Simulation summary

Formula & Space group & System & Theory & Cell volume per atom [Å^3/atom] \\
\hline
orthorhombic V₆Mo₃MnCr₂ & Cmmm & +1.2% uniaxial strain parallel to [010] & PET-OMat-S (machine-learned potential) & 13 \\
orthorhombic Ba₂Au₂Sn & Immm & -1.5% isotropic strain within the (100) plane & HSE06 & 30 \\